Simulation summary

compound  space group  system  method  remark  result
amorphous indium gallium zinc oxide with an atomic ratio of In:Ga:Zn = 1:2:1  -  Zn atom (bonded to 4 O; 3.81 Å from the defect) at an O vacancy holding one H (charge -1; as H on metal; the missing O was bonded to 1 In, 1 Ga and 1 Zn; nearest metals Ga at 1.7 Å, In at 2.1 Å, Zn at 2.5 Å, Ga at 2.9 Å and Ga at 3.1 Å)  r2SCAN  such values missed their lab check; a learned potential made the glass; it may ionize in a larger cell; metals trap two of the electrons, and in HSE06 such forms are almost never as stable as charge +1  electric quadrupole interaction constant C_Q(⁶⁷Zn) 17.1 MHz; quadrupole asymmetry parameter η 0.54
bare (100) surface of TiN  -  ordered monolayer of the phosphonic acid C11H25O3P (R-PO(OH)2 → RPO3H* + ½ H2, R = undecyl), areal density 3.74 nm⁻², 1-molecule supercell  optB88-vdW on rev-vdW-DF2 geometries  this kind of calculation missed its lab check; such changes were mostly too negative; noisy by about 0.05 eV  coating-induced work function change 0.56 eV
Al-doped rutile TiO₂ with 1 Al replacing Ti and 1 interstitial Li per 8 formula units  -  minimum-energy configuration among those examined, no residual stress, sp. gr. P1, rutile parent-cell axes (a ≤ b)  PBEsol on r2SCAN+rVV10 geometries  not checked against measurements  ⟨Z*aa⟩ of O -2.68 e; bb component of the Born effective charge tensor averaged over O sites -2.81 e; ⟨Z*cc⟩ of O -3.35 e; ⟨Z*aa⟩ of Li 0.93 e; bb component of the Born effective charge tensor averaged over Li sites 1.03 e; ⟨Z*cc⟩ of Li 1.13 e
elementary step CCCCC* + * → CCC* + C2* on Si-terminated NiSi₂(111)  -  -  rev-vdW-DF2  the surface itself rearranges  d(C–C) at the saddle point for the bond being cleaved 2.17 Å; absolute value of the transition-state imaginary frequency, frozen slab 332 cm-1; transition-state net Bader charge of the adsorbate -4.18 e; ZPE correction to Ea,fwd -0.04 eV
gaseous ZrC14H28O5 in the saturated vapor over solid Zr2(acac)2(OiPr)6  -  1 formula unit per primitive cell of the P-1 molecular crystal  r2SCAN+rVV10//rev-vdW-DF2  the same calculation in rev-vdW-DF2 missed its lab check on differences between like compounds; melting and decomposition are ignored; the volume may be wrong, to judge by measurements  molar fraction at a saturation vapour pressure of 1 Torr 0.00099
rhodium (211) surface with adsorbed NH₃  -  surface cell area 1.07 nm²  r2SCAN+rVV10//rev-vdW-DF2  at best metastable in rev-vdW-DF2; the slab's lower magnetic state isn't used  average adsorption energy per adsorbate at a coverage of 8.4 nm⁻² (negative if bound) -0.74 eV; average adsorption energy per adsorbate at a coverage of 9.4 nm⁻² (negative if bound) -0.65 eV
HfB₂ (hafnium boride)  P6/mmm, #191  Ru_B defect, rich limits from the elemental reference phases or the onset of spontaneous vacancy formation, neglecting secondary compound phases  RPBE on r2SCAN geometries  not checked against measurements; may not be converged with the cell's size  E_sol(Ru), Hf-rich, μ_Ru = E_bulk(Ru) 4.33 eV; E_sol(Ru), B-rich, μ_Ru = E_bulk(Ru) 5.80 eV
reaction Ti(C6H6)2* → Ti(cyclo[CCHCHCHCHCH])(C6H6)* + H* on Si-terminated TiSi(210) (axes b < c < a)  -  -  rev-vdW-DF2  this method puts whole depositions too far uphill  reaction energy for separately adsorbed reactants and products -0.67 eV
gaseous dichlorodioxochromium (CrO2Cl2)  -  Cr atom (bonded to 2 O and 2 Cl), free molecule  HSE06 ΔSCF on r2SCAN+rVV10 geometries  functionals disagree widely; less sure for a transition metal in a compound  ΔEB(Cr 2p3/2) relative to Cr bound to 6 C in Cr(CO)₆(g) 5.95 eV
N dangling bond (back-bonded to two Ga and one Al) near the Al₂O₃/Al₀.₂₅Ga₀.₇₅N(0001) interface  -  1.1 Å into the Al0.25Ga0.75N from interface 2, the N face, (000-1), of Al0.25Ga0.75N against Al2O3, total charge 0, reaction: N• + H2 → N-H + H  HISS  one path at one site in one model; the start was held apart, and is no minimum; not checked against measurements  reaction energy -0.52 eV
amorphous InGaZnO₄ with an amorphous HfO₂ overlayer  -  Hf atom (bonded to 7 O at 1.99 to 2.50 Å; 5.3 Å into the amorphous HfO2 from the interface) in a stack  PBEsol ΔSCF on HSE06 geometries  atoms' shifts narrowly missed their lab check; one small model of the interface; the frozen core made Hf's shifts 21% too large in test molecules  EB − ⟨EB⟩ for Hf 4f (average taken inside the amorphous HfO₂) -0.21 eV; Hf 4f binding-energy shift in the initial-state approximation, referenced to the mean line inside the amorphous HfO₂ layer -0.21 eV; final-state contribution to the Hf 4f core-level shift relative to the mean line inside the amorphous HfO₂ 0.00 eV
Cu (111), bare  -  reaction [C4H9S]* + Si2Cl6 → Cl* + [C4H9S]Si(SiCl3)Cl2 at a full inhibitor layer of butanethiol (bound by BuSH → C4H9S* + ½ H2; 6.1 per nm²), 1.48 nm² supercell  optB88-vdW//r2SCAN+rVV10  not checked against measurements; a surface atom is drawn up, over an unknown barrier; an inhibitor lifts off the surface, over an unknown barrier; from a constrained structure, not a true saddle  ETS − E(separated reactants) 2.18 eV; activation energy Ea referenced to the adsorbed state 2.74 eV